First-principles data

With rev-vdW-DF2, we obtain for SnPtSe₄ (C2/m) a bulk modulus B0 of 43 GPa.
Calculations on LaCo6As2 (P4/mmm) with BEEF-vdW yield a net spin moment of 1.01 μB/atom.